DFT results

ordered GeS0.5Te0.5 (P21/m, no. 11) was studied in HSE06 hybrid DFT, where its calculated electronic band gap equals 0.8 eV.